Simulation summary

## single Mo atom adsorbed on the Cu(110) surface at a biaxial tensile strain of 1.5%
transition-state theory on PBEsol with r²SCAN+rVV10's prefactor results
remark: not checked against measurements; the adatom is metastable, as it's lower once it enters or rearranges the surface
rate per path of hopping in the easiest direction (25 °C): 1.1e+09 s⁻¹
rate per path of hopping in the easiest direction (100 °C): 4.8e+09 s⁻¹
rate per path of hopping in the easiest direction (250 °C): 2.5e+10 s⁻¹
rate per path of hopping in the easiest direction (400 °C): 6.3e+10 s⁻¹